Calculations on a surface Zr atom (bonded to 6 O, and to N of the adsorbate; 0.8 Å below the adsorbate-free surface's top heavy atom; one of 2 alike) beside intact adsorbed Ta(NMe2)5 on bare monoclinic ZrO2(-111) (coverage 0.75 per nm²) with r²SCAN ΔSCF on r²SCAN+rVV10 geometries (remark: its lab check passed, but had no case like this; partly dissociated, with a bond stretched by over 18%; less sure for a transition metal in a compound) yield an E_B(Zr 3d5/2) − E_B(substrate Zr 3d5/2) of -0.16 eV, an initial-state term of ΔE_B(Zr 3d5/2) relative to the substrate line of -0.08 eV and a final-state (screening) contribution to the Zr 3d5/2 binding energy shift from the substrate line of -0.08 eV.